{"compound": "orthorhombic W11MoO36", "space_group": "#47", "method": "r2SCAN meta-GGA", "a-axis electron effective mass [mₑ]": 0.20, "me* along c [mₑ]": 0.57, "me* along b [mₑ]": 1.7}
{"compound": "triclinic C11H10N2O3S", "space_group": "#2", "method": "r²SCAN+rVV10", "electron m* at 11° relative to [1−10] [mₑ]": 1.7, "electron m* at 14° relative to the a–b plane normal [mₑ]": 2.1, "electron m* at 13° relative to [110] [mₑ]": 24}